DFT results

| Crystal | Symmetry | System | Method | Remark | γ_surf [J m⁻²] | experiment |
|---|---|---|---|---|---|---|
| (112̄0)-oriented trigonal HgZn₂SeTe₂ surface | P3m1 | 8.6 Å film | PET-MAD-S 1.6 (machine-learned potential) | - | 0.22 | - |
| Cu2O | Pn-3m | (111) surface, 7.3 Å film | PET-OMat-S (machine-learned potential) | - | 0.83 | - |
| (112̄0)-oriented elemental bismuth-I surface | - | 9.2 Å film | GGA-PBE | - | 0.31 | Bi (phase not stated): mean surface energy 0.55 J/m² (523 K, approximate value) |
| (010)-oriented monoclinic ordered MgSe₀.₇₅Te₀.₂₅ surface | Cm | 4.3 Å film | PET-OMat-S+D3(BJ) (machine-learned potential) | - | 0.49 | - |
| (001)-oriented orthorhombic Nb₂W surface | Fmmm | 20.6 Å film | GGA-PBEsol | - | 2.37 | - |
| (010)-oriented monoclinic ordered Mg₀.₂₅Cd₀.₇₅S surface | P2₁/m | 7.6 Å film | GGA-PBEsol | - | 0.72 | - |
| orthorhombic TiSiO₄ (titanium orthosilicate) | Imm2 | (110)-oriented surface, 14.6 Å film | rigid-ion Morse (force field) | - | 1.32 | - |
| (010)-oriented fergusonite lanthanum orthoniobate surface | - | 17.1 Å film | GGA-PBEsol | - | 1.00 | - |
| YLuO3 | P3m1 | (11-20) surface, 3.6 Å film | GGA-PBEsol | - | 1.35 | - |
| rhombohedral BiSb (bismuth antimonide) | R3m | (112̄0)-oriented surface, 11.2 Å film | PET-OMAD-S (machine-learned potential) | - | 0.56 | - |
| GeSiO4 | Cmmm | (010) surface, 9.2 Å film | rigid-ion Morse (force field) | - | 1.95 | - |
| (101̄0)-oriented NiAs-type nickel bismuthide surface | - | 7.2 Å film | LDA | - | 1.14 | - |
| (100)-oriented tetragonal Hg₂MgS₂Se surface | I4̄m2 | 8.4 Å film | GGA-PBEsol | - | 0.33 | - |
| (0001)-oriented hexagonal LiHg₃ surface | P6₃/mmc | 7.1 Å film | optB86b-vdW | doubtful: it includes the strain energy of another functional's geometry | 0.49 | - |
| (010)-oriented α-divanadium pentoxide surface | - | 17.5 Å film | revTPSS | doubtful: it includes the strain energy of another functional's geometry | 0.62 | - |
| (001)-oriented rock-salt yttrium monobismuthide surface | Fm3̄m | 12.7 Å film | GGA-PBE | - | 0.47 | - |
| B2NP | P3m1 | (11-20) surface, 8.6 Å film | GGA-PBEsol | - | 0.06 | - |
| Zn4SSe2Te | P3m1 | (11-20) surface, 10.2 Å film | r²SCAN+rVV10 | doubtful: it includes the strain energy of another functional's geometry | 0.40 | - |
| YInTeSe | R3m | (11-20) surface, 4.2 Å film | PET-OMat-S (machine-learned potential) | - | 0.32 | - |
| AlCu | Pmmn | (001) surface, 10.3 Å film | EAM (force field) | - | 1.19 | - |
| (110)-oriented tetragonal ordered Zr₀.₅Ti₀.₅N surface | P4/mmm | 6.7 Å film | GGA-PBEsol | doubtful: it includes the strain energy of another functional's geometry | 1.59 | - |
| β-Ga2O3 | C2/m | (001) surface, 5.6 Å film | rev-vdW-DF2 | doubtful: it includes the strain energy of another functional's geometry | 0.96 | - |
| LaRh2B2C | I4/mmm | (100) surface, 7.7 Å film | r²SCAN | doubtful: it includes the strain energy of another functional's geometry | 1.87 | - |
| Pd | Fm-3m | (001) surface, 7.7 Å film | EAM (force field) | - | 1.36 | Pd (fcc, Fm-3m): mean surface energy 2.1 J/m² |
| (110)-oriented monoclinic Ru₂Cu₃Al₅ surface | C2/m | 11.9 Å film | MACE-MPA-0 (machine-learned potential) | - | 1.62 | - |
| (100)-oriented C38-type manganese aluminum germanide surface | - | 7.7 Å film | MACE-MPA-0 (machine-learned potential) | - | 1.42 | - |
| (101̄0)-oriented wurtzite cadmium(II) telluride surface | P6₃mc | 11.9 Å film | r²SCAN+D4 | doubtful: it includes the strain energy of another functional's geometry | 0.31 | - |
| (110)-oriented monoclinic ordered W₀.₆Mo₀.₄ surface | C2/m | 4.2 Å film | GGA-PBE | doubtful: it includes the strain energy of another functional's geometry | 3.14 | - |
| Mo (molybdenum) | - | (110)-oriented surface, 13.4 Å film | GGA-PBE | - | 2.88 | Mo (Im-3m): mean surface energy 1.96 J/m² (solid-vapor, at the melting point) |
| (100)-oriented tetragonal WTiO₄ surface | I4̄m2 | 7.7 Å film | r²SCAN | doubtful: it includes the strain energy of another functional's geometry | 1.00 | - |
| (100)-oriented alpha-cesium hydrogen fluoride surface | - | 6.1 Å film | CHGNet 0.3.0 (machine-learned potential) | - | 0.13 | - |
| (010)-oriented orthorhombic ordered BaGe₀.₅Si₀.₅ surface | Amm2 | 5.0 Å film | MACE-MPA-0 (machine-learned potential) | - | 0.51 | - |